DFT results

crystal, system, functional, ΔE_mix vs. isostructural 2D Mo2SeS3 and 2D Mo2Te3Se [meV per atom]
Mo2 S1 Se1 Te2, atomically thin sheet, Stillinger-Weber (force field), 31.40